First-principles data

crystal & symmetry & case & theory & volume [Å3/atom] \\
\hline
ScHfN$_2$ & P4/nmm & 2 + 2 superlattice & SevenNet-l3i5 (machine-learned potential) & 11.6 \\